DFT results

Formula & Symmetry & Theory & Volume [Å³/atom] \\
\hline
SnGe & F-43m & DFT-PBE & 30 \\